Computed values

* GaN(0001), with NH2 on three in four of the top Ga atoms and NH3 on the rest, after adsorbing 5.7 HF per nm², 1.05 nm² cell: r²SCAN+rVV10 (remark: from a provisional projection; the polar slab has an unscreened field) mean F-Ga ICOHP (added F bonded to 1 Ga) -6.36 eV, mean F-Ga bond order ICOBI (added F bonded to 1 Ga) 0.56